- Sn$_3$Ge in Pmn2$_1$, temperature: 300, bands: hse06, doping: 18: Boltzmann transport with scattering in proportion to the density of states (r2SCAN's bands fitted to HSE06's, with spin-orbit coupling) Seebeck coefficient at 300 K and an electron concentration of 10¹⁸ cm⁻³ with a scattering rate proportional to the density of states -35 μV/K, thermopower at 300 K for hole doping of 10¹⁸ cm⁻³ (scattering rate ∝ DOS) 44 μV/K
- Te8Se in C2, temperature: 300, bands: hse06, doping: 18: Boltzmann transport with scattering in proportion to the density of states (r2SCAN's bands fitted to HSE06's, without spin-orbit coupling) Seebeck coefficient at 300 K and an electron concentration of 10¹⁸ cm⁻³ with a scattering rate proportional to the density of states -261 μV/K, thermopower at 300 K for hole doping of 10¹⁸ cm⁻³ (scattering rate ∝ DOS) 493 μV/K